DFT results

Q: What does GFN1-xTB (tight binding) give for ordered Si0.125Ge0.875 (space group #215)?
A: The incompressibility is 71 GPa.

Q: What does MACE-MPA-0 (machine-learned potential) give for RbCd3HgAs3 (space group #25)?
A: The incompressibility is 22 GPa.

Task: estimate the PET-OMat-S (machine-learned potential) result for TiNiCuZn (space group #99).
Answer: incompressibility 126 GPa

Q: What does SevenNet-l3i5 (machine-learned potential) give for Ti2ZrNbO8 (space group C222)?
A: The incompressibility is 162 GPa.

Q: What does Stillinger-Weber (force field) give for Cd4Hg2SeSTe4 (space group #5)?
A: The incompressibility is 47 GPa.

Task: estimate the SevenNet-0+D3(BJ) (machine-learned potential) result for MgCdSnGeO6 (space group #146).
Answer: incompressibility 154 GPa

Q: What does GFN1-xTB (tight binding) give for SnCSi10 (space group #21)?
A: The incompressibility is 98 GPa.

Task: estimate the PET-OMat-S (machine-learned potential) result for InGaAl2Sb3As (space group #6).
Answer: incompressibility 48 GPa